First-principles data

Within HSE06 on r2SCAN geometries, an O atom (bonded to 1 Ga and 3 Zn; 3.14 Å from the defect) at an O vacancy (charge +2; the missing O was bonded to 1 Ga and 3 Zn; nearest metals Zn at 2.1 Å, Zn at 2.1 Å, Ga at 2.1 Å, Zn at 2.3 Å and Ga at 3.1 Å) in amorphous-phase InGaZnO₄ (remark: such values missed their lab check; a learned potential made the glass) is found to have a C_Q(¹⁷O) of 1.89 MHz. Within PBEsol ΔSCF on r2SCAN+rVV10 geometries, a surface Si atom (bonded to 3 Si, and to Cl of the adsorbate; 1.5 Å below the adsorbate-free surface's top heavy atom) beside reacted AlCl3 (split into AlCl2F (with F from the slab, on F) and Cl (on Si)) on (2×1)-reconstructed Si(100) surface with each dimer atom capped by one F (coverage = 0.85/nm2) (remark: its lab check passed, but had no case like this; other products may be lower) is found to have a Si 2p3/2 core-electron binding energy (CEBE) from the adsorbate-free substrate's vacuum level on a scale anchored to one measured line of 106.45 eV and a Si 2p3/2 chemical shift referenced to the substrate's own Si 2p3/2 line of 0.82 eV. Within r2SCAN ΔSCF on r2SCAN+rVV10 geometries, a C atom (bonded to 3 H and N; one of 4 alike) of intact adsorbed SiMe2(NMe2)2 on hydroxylated monoclinic HfO2(-111), with 2.3 terminal OH and 2.3 bridging OH per nm² (coverage 0.76 per nm²) (remark: not checked against measurements) is found to have a C 1s BE shift referenced to C attached to 3 H and one N in BDMADMS vapor of -0.52 eV, an initial-state C 1s CLS (ref.: C bonded to 3 H and N in gas-phase BDMADMS) of 0.72 eV and a ΔE_final(C 1s) (screening part of the BE shift, vs C bonded to 3 H and N in gas-phase SiMe2(NMe2)2) of -1.24 eV. Within r2SCAN+rVV10//rev-vdW-DF2, the reaction MoO2Br2* + H* → MoO2Br* + HBr* on Mo(111) (remark: the same calculation in rev-vdW-DF2 missed its lab check; probably too high; no saddle, and the path may rise further) is found to have an energy barrier of the proposed pathway from the isolated adsorbed reactants of 2.55 eV.